Calculated properties

| crystal | symmetry | functional | result | lab value |
|---|---|---|---|---|
| CsPa2O6 | No. 227 | r2SCAN meta-GGA | plasma frequency ω_p 0.94 eV; RMS Fermi velocity 1.11 ×10⁵ m/s; ρλ 69.9 ×10⁻¹⁶ Ω m²; transport spin polarisation -97 % | - |
| B2 strontium monosulfide | - | r2SCAN meta-GGA | shear modulus G 24.1 GPa; Young's modulus E 63.2 GPa; Poisson's ratio ν 0.31; theoretical density 4.08 g/cm³; bulk modulus B 56.4 GPa; universal anisotropy index (5G_V/G_R + K_V/K_R − 6) 9.9 | SrS (Fm-3m): density = 3.643 g/cm³, bulk modulus = 58 GPa |
| Zr3Zn3Ga2 | No. 63 | r2SCAN meta-GGA | calculated energy gap 0.0 eV | - |
| Sc3RhPt2 | No. 65 | r2SCAN meta-GGA | Sc 3d PDOS at E_F (states/eV/Sc atom) 0.45; Rh 4d PDOS at E_F (states/eV/Rh atom) 0.58; Pt 5d PDOS at E_F (states/eV/Pt atom) 0.29 | - |
| LiRh | No. 187 | r2SCAN meta-GGA | hyperbolic bandwidth 2.56 eV; interband ε_2 averaged over 800–2500 nm 16 | - |
| V2FePd | No. 123 | r2SCAN meta-GGA | principal EFG component V_zz at the Pd site 3.25 ×10²¹ V/m²; Pd quadrupolar asymmetry parameter η_Q 0.00; magnitude of e²qQ/h at the Pd site 51.9 MHz; highest-frequency Pd NQR line 15.6 MHz | - |
| YSc2AlS6 | No. 146 | r2SCAN meta-GGA | average partial charge on yttrium by Bader partitioning 2.04 e; average partial charge on scandium by Bader partitioning 1.89 e; average partial charge on aluminum by Bader partitioning 2.36 e; average partial charge on sulfur by Bader partitioning -1.36 e | - |
| HfZr4Ge4 | No. 92 | r2SCAN meta-GGA | E_form -0.9 eV atom⁻¹ | - |
| Y3Fe3Bi | No. 176 | r2SCAN meta-GGA | Y 4d PDOS at E_F (states/eV/Y atom) 0.63; Fe 3d PDOS at E_F (states/eV/Fe atom) 0.52; Bi 6s PDOS at E_F (states/eV/Bi atom) 0.017; Bi 6p PDOS at E_F (states/eV/Bi atom) 0.21 | - |
| LiSr3Be3(BO3)3F4 | No. 160 | GW (G0W0 from r2SCAN) | calculated energy gap 8.4 eV | - |
| dicopper chloride trihydroxide (Cu2(OH)3Cl) | No. 14 | r2SCAN meta-GGA | VB1–VB2 splitting in the spin channel of the VBM 0.17 eV | - |
| SrMg2Au2Sn2 | R-3m | r2SCAN meta-GGA | Au–Sn nearest-neighbor distance 2.78 Å; Mg–Au nearest-neighbor distance 2.81 Å; Sr–Sn nearest-neighbor distance 3.43 Å | - |